Compound  Symmetry  Case  Method  Remark  Result
Ti3N2  R-3c  He in an interstitial position  DFT-r2SCAN  -  binding energy of an extra helium atom to the host lattice -2.86 eV; V(host + one He atom) − V(host) 3.2 Å³; He-induced change in net cell magnetic moment (one atom added) 0.00 Bohr magnetons
Sr5La5CuNi4O20  P1  interstitial He  DFT-r2SCAN  -  binding energy of an extra helium atom to the host lattice -0.94 eV; V(host + one He atom) − V(host) 3.7 Å³; He-induced change in net cell magnetic moment (one atom added) 0.00 Bohr magnetons
CdBeTe2  Pna21  He in an interstitial position  r2SCAN+rVV10  -  binding energy of an extra helium atom to the host lattice -0.41 eV; V(host + one He atom) − V(host) 3.8 Å³; He-induced change in net cell magnetic moment (one atom added) 0.00 Bohr magnetons
Sr2Pt4Si2As  I-4m2  He in an interstitial position  DFT-r2SCAN  -  binding energy of an extra helium atom to the host lattice -1.16 eV; V(host + one He atom) − V(host) 4.6 Å³; He-induced change in net cell magnetic moment (one atom added) 0.00 Bohr magnetons
Ti2NbSn  Cmcm  He in an interstitial position  DFT-r2SCAN  -  binding energy of an extra helium atom to the host lattice -3.05 eV; V(host + one He atom) − V(host) 8.0 Å³; He-induced change in net cell magnetic moment (one atom added) 0.00 Bohr magnetons
Y3Pd2Ge3  Cmcm  He in an interstitial position  DFT-r2SCAN  in a cell of 32 atoms  binding energy of an extra helium atom to the host lattice -1.19 eV; V(host + one He atom) − V(host) 2.9 Å³
ScNiCu  Imma  He in an interstitial position  DFT-r2SCAN  -  binding energy of an extra helium atom to the host lattice -2.68 eV; V(host + one He atom) − V(host) 7.4 Å³; He-induced change in net cell magnetic moment (one atom added) 0.00 Bohr magnetons
ScHf5N6  C2/m  He in an interstitial position  DFT-r2SCAN  in a cell of 12 atoms  binding energy of an extra helium atom to the host lattice -3.99 eV; V(host + one He atom) − V(host) 5.3 Å³
Nb4CoSi  P4/mcc  interstitial He  DFT-r2SCAN  -  binding energy of an extra helium atom to the host lattice -3.33 eV; V(host + one He atom) − V(host) 5.6 Å³; He-induced change in net cell magnetic moment (one atom added) 0.00 Bohr magnetons
Ti2GaC MAX phase  P63/mmc  interstitial He  DFT-r2SCAN  -  binding energy of an extra helium atom to the host lattice -2.33 eV; V(host + one He atom) − V(host) 5.5 Å³; He-induced change in net cell magnetic moment (one atom added) 0.00 Bohr magnetons